Compound, Space group, Method, Remark, Result
B2H11LiN2, P2_1/c, r2SCAN and r2SCAN+rVV10, -, clamped-ion dielectric permittivity ε(∞) 2.50; ionic dielectric constant 1.93; index of refraction 1.58; n_max − n_min 0.024; optical reflectivity at photon energies below E_g 0.051; electronic polarizability 9.56 Å³ per formula unit
BaGeO5Sn, C2/c, hybrid DFT (HSE06), -, clamped-ion dielectric permittivity ε(∞) 3.45; index of refraction 1.86; n_max − n_min 0.057; optical reflectivity at photon energies below E_g 0.090; electronic polarizability 12.4 Å³ per formula unit
AsCaMg2P, P3m1, DFT (r2SCAN), -, clamped-ion dielectric permittivity ε(∞) 7.34; ionic dielectric constant 6.40; index of refraction 2.71; n_max − n_min 0.049; optical reflectivity at photon energies below E_g 0.212; electronic polarizability 18.2 Å³ per formula unit
Ba3Dy2O5Cl2, I4/mmm, DFT (r2SCAN), has imaginary modes, clamped-ion dielectric permittivity ε(∞) 3.64; index of refraction 1.91; n_max − n_min 0.023; optical reflectivity at photon energies below E_g 0.097; electronic polarizability 27.2 Å³ per formula unit; highest polar LO phonon frequency 726 cm^-1